DFT results

Compound, Space group, Case, Functional, Result
ErAgSn, P63mc, (20-23) surface, r²SCAN+rVV10, specific surface energy 1.5 J m-2
Ba2 I1 P1, "R-3m, No. 166", -, r2SCAN meta-GGA, G 16 GPa; Young's modulus of elasticity 39 GPa